polar orthorhombic (Pca21) Hf0.5Zr0.5O2 with Sc on 6.25% of the cation sites and compensating vacancies on 1.56% of the O sites, clamped to the polar phase's (001) plane at +2% biaxial strain, in its own lowest orientation, one quasi-random Hf15Zr15Sc2O63 cell
functional: r²SCAN+rVV10
mean Bader charge of Sc: 2.12 e
mean Bader charge of Hf: 2.73 e
mean Bader charge of Zr: 2.69 e
mean Bader charge of O: -1.36 e

Sc-doped polar orthorhombic HfO₂ (Pca2₁) with Sc on 6.25% of cation sites and charge-compensating vacancies on 1.56% of O sites, (111) thin film under +2% biaxial strain, one quasirandom Hf₃₀Sc₂O₆₃ supercell
functional: r²SCAN+rVV10
mean Bader charge of Sc: 2.12 e
mean Bader charge of Hf: 2.73 e
mean Bader charge of O: -1.37 e